| formula | symmetry | case | theory | remark | result |
|---|---|---|---|---|---|
| Al₅Co₂Rh₃ | #10 | - | optB88-vdW | - | mean density of states in a window of roughly ±0.4 eV centred on EF 0.397 states/eV per atom |
| Mg₂Si | #225 | (111) slab, 7.3 Å film | DFT (PBEsol) | - | EA 2.79 eV |
| Rb₂ZrBr₆ | I4/m | substitutional K on the Rb site, 1/8 substitution | hybrid DFT (HSE06) | - | theoretical maximum gap around the Fermi energy 3.963 eV; theoretical ε(lowest unoccupied) − ε(highest occupied) 3.963 eV |
| PdSi | #129 | - | DFT (PBEsol) | - | mean density of states in a window of roughly ±0.4 eV centred on EF 0.262 states/eV per atom |
| Ge₅S₂Se₂Te | #160 | (112̄0) slab, 3.9 Å film | HSE12+SOC | - | EA 3.66 eV |
| Sn₃ZrS₅BrTe₂ | #8 | close pair | HSE12 | doubtful: it includes the strain energy of another functional's geometry | pair interaction energy E_int (negative values indicate attraction) -0.196 eV |
| monoclinic GaTe | C2/m | Hg substituting for Ga (site 1 of 3), 5.56% Hg | r2SCAN+D3(BJ) | - | unit cell dimension a 17.49 Å; lattice parameter b 4.112 Å; lattice parameter c 10.62 Å; average bond length at the dopant site (4 nearest neighbors) 2.788 Å; lattice volume change on a per-atom basis 0.424 % |
| TaS₂ | - | atomically thin sheet | DFT (r2SCAN) | doubtful: the cell's symmetry or starting geometry may have kept it from a lower structure | mean density of states in a window of roughly ±0.4 eV centred on EF 0.613 states/eV per atom |